Crystal	System	Method	Remark	Result
ZrB12 on ZnO(0001)	-	r²SCAN	-	interfacial energy -1.03 J/m2
Fddd Ag2SO4(001) on P4/nmm LaOBr(001)	-	r²SCAN+rVV10 with HSE06 band edges	-	ΔEv (Ag2SO4 relative to LaOBr) 0.70 eV; ΔEc (Ag2SO4 relative to LaOBr) -1.16 eV
amorphous Lu0.6Ta0.4O1.16N0.5 on GaN	-	dielectric-dependent PBE0	a learned potential made the glass	calculated band-gap energy of the gate insulator 4.109 eV
tetragonal Sn(100) covered by trigonal PtSe2(0001)	-	r²SCAN+rVV10	-	work of separation 0.57 J/m2; shortest interatomic distance across the interface 2.90 Å; Φ(PtSe2) − Φ(Sn) 0.90 eV
Zr(0001) on top of TiSi(001) (FeB structure)	-	r²SCAN+rVV10	-	interfacial separation 1.81 Å
orthorhombic Al4CO4(010) covered by cubic NbIr3(111)	-	r²SCAN+rVV10 with HSE06 band edges	this method failed a lab check: a barrier's change between two metals on one substrate	barrier height ΦBn 2.08 eV; barrier height ΦBp 3.13 eV
orthorhombic Ca2Si(001)/rhombohedral CdCN2(01-12) heterointerface	-	r²SCAN+rVV10 with HSE06 band edges	-	ΔEv (Ca2Si relative to CdCN2) 1.98 eV; ΔEc (Ca2Si relative to CdCN2) -0.94 eV
cubic BaSnO3(100) covered by tetragonal Ta2Se(001)	-	r²SCAN+rVV10	this method failed a lab check: work of separation	work of separation 0.60 J/m2
cubic AlAs(110) covered by cubic PbSe(100)	-	r²SCAN+rVV10	-	work of separation 0.63 J/m2; shortest interatomic distance across the interface 2.41 Å; interface dipole Δ -0.67 eV
P63/mmc WS2(0001) on R-3m RbDyS2(0001)	-	r²SCAN+rVV10 with HSE06 band edges	4f levels left out	ΔEv (WS2 relative to RbDyS2) -0.65 eV; ΔEc (WS2 relative to RbDyS2) -2.28 eV
junction between HgxCd1−xS (x = 0.1875) and HgxZn1−xSe (x = 0.5) (substrate: InP(001))	-	HSE06+SOC	-	ΔEc (Hg0.5Zn0.5Se relative to Hg0.1875Cd0.8125S) -0.207 eV; ΔEv (Hg0.1875Cd0.8125S relative to Hg0.5Zn0.5Se) -0.675 eV; calculated band gap of Hg0.1875Cd0.8125S 1.727 eV; calculated band gap of Hg0.5Zn0.5Se 0.845 eV
AuIn2 in contact with InAlAs2(001)	-	r²SCAN with HSE06 band edges	this method failed its lab check	barrier height ΦBn 0.70 eV; barrier height ΦBp 0.66 eV
P42/mnm IrO2(100) on R-3m CsICl2(10-11)	-	r²SCAN+rVV10	this method failed a lab check: work of separation	work of separation 1.25 J/m2
Te replacing Si at the interface between C49-TiSi2(131) and Si(111)	1.3×10¹⁴ atoms/cm²	r²SCAN	the reference site may not be converged; an idealized interface; this method failed its lab check	segregation energy from bulk Si -2.15 eV; dopant segregation energy, C49-TiSi2 bulk to interface -2.33 eV; ΔE_partition (Si → C49-TiSi2) 0.19 eV
PdSi in contact with AlGaAs2(001)	-	r²SCAN with HSE06 band edges	this method failed a lab check: a barrier's change between two contacts on one III–V crystal; this method failed a lab check: a barrier's change between two nitrides or other such compounds on Si or Ge	barrier height ΦBn 1.03 eV; barrier height ΦBp 0.71 eV
lanthanum in tantalum at 650 K	-	r²SCAN	-	grain-boundary segregation free energy ΔG_seg -1.239 eV; solute segregation energy at the strongest trapping site -1.485 eV; excess volume per solute atom 7.796 Å^3
rhombohedral Bi2Te3(0001) covered by orthorhombic Cu3Sn(021)	-	r²SCAN+rVV10	this method failed a lab check: work of separation	work of separation 0.55 J/m2
film of crystalline Zr3MoN4 on amorphous HfO2, with 2 O/nm² at the interface	-	r²SCAN	a learned potential made the glass; this method failed its lab check	effective work function of the metal on the dielectric 3.984 eV
Rh(001) on ZnAl2O4(001) (spinel structure)	-	r²SCAN+rVV10	this method failed a lab check: a work of adhesion's change between two substrates	work of separation 1.46 J/m2; work of adhesion (capped at twice the metal surface energy) 1.46 J/m2; equilibrium contact angle 122 degrees
CaSi in contact with 6H-SiC(000-1)	-	r²SCAN	-	interfacial energy 1.84 J/m2
Ru2Si in contact with α-Ga2O3(11-20)	-	r²SCAN with HSE06 band edges	this method failed its lab check	barrier height ΦBn 0.94 eV; barrier height ΦBp 3.68 eV
antimony replacing silicon at the interface between TiN(001) and Si(001)	1.35×10¹⁴ atoms/cm²	HSE	a nearly equal site gives another shift; a lone dopant may differ; an idealized interface; the same calculation in r2SCAN failed its lab check	ΔE vs. main interface site (Si site, Si interior) 1.31 eV; energy change on moving the impurity from the main interface site to a substitutional site in the third atomic layer of Si 0.57 eV; energy difference ΔE for Si-site substitution in the first Si atomic layer, measured from the main interface site 0.00 eV
cubic HfO2(110)/cubic InP(110) heterointerface	-	r²SCAN+rVV10 with HSE06 band edges	-	ΔEv (HfO2 relative to InP) -2.94 eV; ΔEc (HfO2 relative to InP) 1.11 eV
R-3c IrF3(10-14) on Pca21 HfO2(110)	-	r²SCAN+rVV10 with HSE06 band edges	-	ΔEv (IrF3 relative to HfO2) 1.63 eV; ΔEc (IrF3 relative to HfO2) -1.18 eV
α-In2Se3 monolayer (octahedral In down) on a Re(0001) electrode	-	r²SCAN+rVV10 with HSE06 band edges	the sheet didn't stay whole; this method failed a lab check: a barrier's change between two contacts, against spectra	barrier height ΦBn -0.089 eV; barrier height ΦBp 1.627 eV
Pm-3m ScAl3(100) on Fm-3m TbTe(100)	-	r²SCAN+rVV10	-	work of separation 1.23 J/m2; shortest interatomic distance across the interface 2.92 Å; Φ(ScAl3) − Φ(TbTe) 1.10 eV
tetragonal AgAlSe2(101) covered by cubic GaP(100)	-	r²SCAN+rVV10	-	work of separation 0.81 J/m2; shortest interatomic distance across the interface 2.31 Å; interface dipole Δ -0.23 eV
Al(111) on LiCl(001) (rock salt structure)	-	r²SCAN+rVV10 with HSE06 band edges	-	barrier height ΦBn 3.77 eV
orthorhombic MoO3(100) covered by hexagonal VB2(10-11)	-	r²SCAN+rVV10	-	shortest interatomic distance across the interface 1.42 Å; interface dipole Δ -1.82 eV
tetragonal K2MgH4(001) covered by cubic CuS2(100)	-	r²SCAN+rVV10	this method failed a lab check: work of separation	work of separation 0.32 J/m2
hexagonal InGaO3(0001) covered by cubic Cu2O(111)	-	r²SCAN+rVV10	-	work of separation 1.18 J/m2; shortest interatomic distance across the interface 1.87 Å; interface dipole Δ 0.64 eV
Sb2Te3 monolayer on a Cu(100) electrode	-	r²SCAN+rVV10 with HSE06 band edges	this method failed a lab check: a barrier's change between two contacts, against spectra	barrier height ΦBn -0.278 eV; barrier height ΦBp 1.012 eV